Calculated properties

| Compound | Symmetry | Case | Functional | Change in volume [%] |
|---|---|---|---|---|
| tetragonal ZrCuBaO4 | No. 107 | at p = 4 GPa | PBEsol | -2.587 |
| trigonal ReMoS4 | No. 164 | at p = 1 GPa | PBE+D3(BJ) | -1.772 |
| ScInN2 | P4/mmm | at 1.5 GPa | PBE | -0.826 |
| ScP2S4I | P4/mmm | at 6 GPa | r2SCAN | -9.181 |
| trigonal Al2Ga4N3P3 | No. 156 | at p = 3 GPa | PBEsol | -2.458 |
| tetragonal VRuBi2O6 | No. 123 | at p = 12 GPa | PBEsol | -5.056 |
| rhombohedral Nb2Zr2HfN5 | No. 160 | at p = 4 GPa | r2SCAN | -1.345 |
| NiPtAsI | P3m1 | at 6 GPa | PBE | -6.692 |
| trigonal YTiO3 | No. 156 | at p = 10 GPa | PBE | -6.665 |
| PbSi7C4Ge4 | P3m1 | at 5 GPa | PBEsol | -5.808 |
| tetragonal InPS4 | No. 82 | at p = 1 GPa | PBE | -5.184 |
| hexagonal AlB5N6 | No. 189 | at p = 1.5 GPa | PBE+D3(BJ) | -4.045 |
| tetragonal Ga2CuAgSe4 | No. 82 | at p = 3 GPa | PBEsol | -3.992 |
| Sn2PtS4Se2 | P3m1 | at 4 GPa | PBE+D3(BJ) | -8.435 |
| tetragonal ordered GaTe0.5S0.5 | No. 123 | at p = 2 GPa | PBEsol | -2.786 |
| rhombohedral Bi2O2Te | No. 160 | at p = 2 GPa | rev-vdW-DF2 | -4.191 |
| hexagonal Co3Ti3GeSi2 | No. 189 | at p = 6 GPa | PBEsol | -2.845 |
| tetrataenite (FeNi) | - | at p = 15 GPa | PBEsol | -6.019 |
| hexagonal Sc2BeP2S | No. 187 | at p = 3 GPa | r2SCAN | -4.012 |
| tetragonal SnCdO2 | No. 99 | at p = 0.5 GPa | PBE+D3(BJ) | -1.629 |
| rhombohedral SnSi4C3Ge2 | No. 160 | at p = 1.5 GPa | PBEsol | -1.271 |
| tetragonal TiCu2Cs2Se4 | No. 132 | at p = 1.5 GPa | PBEsol | -4.027 |
| tetragonal TaSi5Ge6 | No. 115 | at p = 4 GPa | PBEsol | -4.417 |
| hexagonal Mo2W5N7 | No. 187 | at p = 4 GPa | r2SCAN | -1.031 |